DFT results

compound  symmetry  method  result
KAuF₅  No. 2  DFT-r2SCAN  energy above hull 21 meV/atom; cohesive energy 3.03 eV/atom; density 4.77 g/cm³; formation energy with spin-orbit coupling -1.819 eV/atom
Rb₃SeF  No. 221  r2SCAN+rVV10  energy above hull 0.0 meV/atom; cohesive energy 3.15 eV/atom; density 3.90 g/cm³